Computed values

TiVO4 (No. 65), neutral oxygen vacancy (Vac_O) (next to 2 Ti and 1 V), supercell size: 24 atoms; WC; density of states within about 0.4 eV of the Fermi energy 0.461 states/eV per atom; DOS spin polarization near EF 84.64 %; M_tot per cell 5.916 Bohr magnetons; maximum site-projected spin moment 1.353 Bohr magnetons
MgCd2Cl6 (No. 162), nanosheet, 1 ML; PBE+D3(BJ); electron affinity χ 3.83 eV
AgFeAs (No. 129), (001) slab, 18.3 Å thick layer; PBE (remark: doubtful); density of states within about 0.2 eV of the Fermi energy 0.483 states/eV per atom
ReTe2 (Pa-3); PBEsol; a-axis length 6.477 Å; mass density 10.79 g/cm3; mean NN distance 2.669 Å; minimum interatomic distance 2.669 Å; vs measured: ReTe2 (orthorhombic, Pbca): density = 9.712 g/cm³ (calculated from lattice constants)